First-principles data

* W3GeSi5 [I4mm, No. 107]: hybrid DFT (HSE06) density of states within about 0.2 eV of the Fermi energy 0.053 states/eV per atom
* Pt3Ni3Ge4 [Cm, No. 8], at 10 GPa: BLYP calculated band-gap energy 0.00 eV
* LiCa5Ag5Sn [Imm2, No. 44]: DFT (r2SCAN) volume 24.1 Å³ per atom
* SrCo4P3 [P4/mmm]: MS-PBEl ΔEf -0.65 eV atom⁻¹